Computed values

crystal & symmetry & theory & computed direct gap E$_g$^dir [eV] & computed band gap including spin-orbit coupling [eV] \\
\hline
AgZn$_3$GaS$_5$ & P1 & HSE06 & 2.91 & 2.90 \\
Ag$_2$Al$_2$Se$_3$S & C2 & HSE06 & 2.50 & 2.47 \\
Bi4Te5S & Cm & HSE06 & 0.86 & 0.00 \\
SrAg$_2$Se$_2$ & P-3m1 & HSE06 & 1.50 & 1.38 \\